Q: What does r2SCAN meta-GGA give for CaPtP in P-3m1?
A: The lattice constant a is 4.029 Å and the lattice constant c is 8.521 Å.

Task: estimate the GGA-PBEsol result for strontium metavanadate (SrV2O6) in C2/m, monoclinic.
Answer: calculated band gap 2.32 eV

Task: estimate the MACE-MPA-0 (machine-learned potential) result for LaSc2Al3 in P4/mmm, tetragonal.
Answer: volume 21.9 Å³ per atom

Q: What does GGA-PBEsol give for Sc2Mo2B3 in P-1, triclinic?
A: The volume is 13.8 Å³ per atom.